First-principles data

Task: estimate the r²SCAN-D4//ωB97X-D3(BJ) result for the gas-phase dissociative ionization e⁻ + Bi(vinyl) → Bi⁺ + C2H3 + 2 e⁻ (remark: not checked against measurements; an atom's spin-orbit lowering may be too small).
Answer: 0 K thermochemical threshold energy 9.52 eV